DFT results

Calculations on Fe6Al2C in Fm-3m, no. 225 with PBEsol yield a modulus of rigidity of 49 GPa and a tensile modulus of 136 GPa. In the lab, BeAl2O4 (chrysoberyl, Pnma) shows a shear modulus of 160 GPa (single crystal, 298 K, isotropic average). In the lab, BeAl2O4 (Pnma) shows a Young's modulus of 446 GPa. Calculations on BeAl2O4 in Fd-3m with r2SCAN yield a modulus of rigidity of 167 GPa and a tensile modulus of 402 GPa.